Formula & System & Method & Remark & Initial-state O 1s core-level binding energy shift relative to the O average in the defect-free film [eV] & Initial-state O 1s core-level binding energy shift relative to the same atom in the defect-free structure [eV] \\
\hline
low-density amorphous structure of InGaZnO$_{4}$ at 5.24 grams per cubic centimetre & O atom (bonded to 1 Ga and 3 Zn; to 1 Ga and 2 Zn without the defect; 2.58 Å from the defect) at interstitial H (charge -1; as H on metal; nearest metals Zn at 1.6 Å, Zn at 1.7 Å, Ga at 2.7 Å, Zn at 3.1 Å and In at 3.1 Å) & r²SCAN & not checked against measurements; a learned potential made the glass; usually not the lowest form at this charge; without the cell's charged background, about 0.2 eV higher per unit of positive charge; with the core hole its sign may differ & 0.12 & 0.20 \\